Simulation summary

| formula | space group | system | theory | modulus of rigidity [GPa] | tensile modulus [GPa] |
|---|---|---|---|---|---|
| BaY2Si2O7F2 | P-1 | - | DFT-r2SCAN | 54 | 135 |
| rock salt MgS | Fm-3m, cubic | - | r2SCAN+rVV10 | 59 | 143 |
| Th2TiAl3 | R-3m, rhombohedral | - | DFT-r2SCAN | 56 | 139 |
| ScCo3GeC | P6/mmm | - | DFT-r2SCAN | 107.3 | 275 |
| HfPtGe | Pnma | no spin | DFT-r2SCAN | 87.1 | 227 |
| Sb8S3 | R-3m, rhombohedral | - | r2SCAN+rVV10 | 23 | 57 |
| Ni3Zn22 | C2/m, monoclinic | - | DFT-r2SCAN | 59 | 151 |
| Mg7Ga | P-6m2 | - | DFT-r2SCAN | 20 | 52 |
| OsGe2 | C2/m, monoclinic | - | DFT-r2SCAN | 119 | 293 |
| LiYO2 | P4/nmm | - | DFT-r2SCAN | 35 | 96 |
| LiBeAs | P4/nmm, tetragonal | - | DFT-r2SCAN | 38 | 92 |
| CaCd2P2 | P-3m1, trigonal | - | r2SCAN+rVV10 | 39 | 98 |
| SrAg3Si | P4/nmm | - | DFT-PBEsol | 22 | 60 |
| LiBC | P6_3/mmc, hexagonal | - | DFT-r2SCAN | 140 | 324 |
| Ta2NbOs | Fm-3m, cubic | - | DFT-r2SCAN | 109 | 286 |
| chalcopyrite AgGaSe2 | I-42d | - | DFT-r2SCAN | 17 | 47 |